Computed values

C12H14N6O in Cc / r²SCAN+rVV10 / effective mass of electrons: 8.20 mₑ
Ga11BiBa2O20 in Cm, No. 8 / r2SCAN / effective mass of electrons: 0.78 mₑ
Ag5AsSe4Cl2 in Amm2, No. 38 / r²SCAN+rVV10 / effective mass of electrons: 0.24 mₑ
Ta2Se3S6 in P-1 / r²SCAN+rVV10 / effective mass of electrons: 1.50 mₑ
CeSrAsP in R3m, No. 160 / r²SCAN+rVV10 / effective mass of electrons: 32.00 mₑ
Ti3O5 in C2/m / r²SCAN+U / effective mass of electrons: 2.50 mₑ
GaFe2LaCa2O8 in Pm, No. 6 / r²SCAN+U / effective mass of electrons: 17.00 mₑ
USc3Rb4Te8 in R-3m, No. 166 / r²SCAN+rVV10 / effective mass of electrons: 0.66 mₑ
Li2Ba3V2O7Cl4 in C2/m / r2SCAN / effective mass of electrons: 10.00 mₑ
In7S10 in R32, No. 155 / r²SCAN+rVV10 / effective mass of electrons: 0.31 mₑ
HgCsAsO4 in P21/m, No. 11 / r2SCAN / effective mass of electrons: 0.53 mₑ
Nb2CdBa3O9 in P-3m1, No. 164 / r2SCAN / effective mass of electrons: 1.50 mₑ